We ran r²SCAN on Sr2YCu2AlO7 in Ima2, #46 and found that its n-type DOS effective mass is 2.2 m0, its N_C (300 K) is 8.2e+19 cm⁻³, its energy distance to the next-lowest conduction band with the same spin orientation is 0.00 eV, its effective mass of a hole (m*_h) is 0.61 m0, its hole DOS mass m_dh is 2.2 m0 and its effective density of states in the valence band at 300 K is 8e+19 cm⁻³.
We ran r²SCAN+U+rVV10 on CoF2·2H2O in P-1, #2 and found that its n-type DOS effective mass is 47 m0, its N_C (300 K) is 8.1e+21 cm⁻³, its energy distance to the next-lowest conduction band with the same spin orientation is 0.61 eV, its hole DOS mass m_dh is 31 m0, its effective density of states in the valence band at 300 K is 4.4e+21 cm⁻³ and its spacing between the uppermost valence band and the next one of like spin is 0.11 eV.
We ran r²SCAN on YSiSe3 in P2_1/c, #14 and found that its n-type DOS effective mass is 4.1 m0, its N_C (300 K) is 2.1e+20 cm⁻³, its energy separation between the two lowest conduction bands is 0.00 eV, its effective mass of a hole (m*_h) is 0.93 m0, its hole DOS mass m_dh is 1.2 m0 and its effective density of states in the valence band at 300 K is 3.2e+19 cm⁻³.
We ran r²SCAN+rVV10 on Cs3Ca2Br3Cl4 in Immm, #71 and found that its n-type DOS effective mass is 0.45 m0, its N_C (300 K) is 7.5e+18 cm⁻³, its energy separation between the two lowest conduction bands is 0.18 eV, its effective mass of a hole (m*_h) is 5.0 m0, its hole DOS mass m_dh is 8.7 m0 and its effective density of states in the valence band at 300 K is 6.5e+20 cm⁻³.
We ran r²SCAN on Ag3GaS3 in P2_1/c, #14 and found that its n-type DOS effective mass is 0.19 m0, its N_C (300 K) is 2e+18 cm⁻³, its energy separation between the two lowest conduction bands is 1.08 eV, its effective mass of a hole (m*_h) is 0.78 m0, its hole DOS mass m_dh is 0.90 m0 and its effective density of states in the valence band at 300 K is 2.1e+19 cm⁻³.
We ran r²SCAN+rVV10 on Rb2SrZn2Se4 in C2/m, #12 and found that its n-type DOS effective mass is 0.25 m0, its N_C (300 K) is 3.1e+18 cm⁻³, its energy separation between the two lowest conduction bands is 0.43 eV, its effective mass of a hole (m*_h) is 0.95 m0, its hole DOS mass m_dh is 2.0 m0 and its effective density of states in the valence band at 300 K is 7.2e+19 cm⁻³.
When Eu(OH)Cl in P63mc is calculated with r²SCAN, the n-type DOS effective mass is 0.28 m0, the N_C (300 K) is 3.6e+18 cm⁻³, the energy distance to the next-lowest conduction band with the same spin orientation is 0.72 eV, the separation between E_c↑ and E_c↓ is 0.28 eV, the effective mass of a hole (m*_h) is 26 m0 and the hole DOS mass m_dh is 23 m0.
We ran r²SCAN on Ba5Nb3O3F20 in P63/m and found that its n-type DOS effective mass is 6.3 m0, its N_C (300 K) is 4e+20 cm⁻³, its energy distance to the next-lowest conduction band with the same spin orientation is 0.00 eV, its separation between E_c↑ and E_c↓ is 4.53 eV, its hole DOS mass m_dh is 22 m0 and its effective density of states in the valence band at 300 K is 2.6e+21 cm⁻³.
We ran r²SCAN on CaCu2GeSe4 in I-42m, #121 and found that its n-type DOS effective mass is 0.19 m0, its N_C (300 K) is 2.1e+18 cm⁻³, its energy separation between the two lowest conduction bands is 1.07 eV, its effective mass of a hole (m*_h) is 0.86 m0, its hole DOS mass m_dh is 1.4 m0 and its effective density of states in the valence band at 300 K is 4.2e+19 cm⁻³.
When RaEu2PdO5 in P4/mbm, #127 is calculated with r²SCAN, the n-type DOS effective mass is 7.2 m0, the N_C (300 K) is 4.9e+20 cm⁻³, the energy distance to the next-lowest conduction band with the same spin orientation is 0.00 eV, the separation between E_c↑ and E_c↓ is 2.43 eV, the effective mass of a hole (m*_h) is 6.8 m0 and the hole DOS mass m_dh is 6.8 m0.
We ran r²SCAN on SrLaAgS3 in Pnma, #62 and found that its n-type DOS effective mass is 2.0 m0, its N_C (300 K) is 7.2e+19 cm⁻³, its energy separation between the two lowest conduction bands is 0.00 eV, its effective mass of a hole (m*_h) is 0.91 m0, its hole DOS mass m_dh is 0.89 m0 and its effective density of states in the valence band at 300 K is 2.1e+19 cm⁻³.
We ran r²SCAN+rVV10 on Fr5O6At in C2/m, #12 and found that its n-type DOS effective mass is 0.43 m0, its N_C (300 K) is 7e+18 cm⁻³, its energy separation between the two lowest conduction bands is 2.42 eV, its effective mass of a hole (m*_h) is 6.2 m0, its hole DOS mass m_dh is 12 m0 and its effective density of states in the valence band at 300 K is 1e+21 cm⁻³.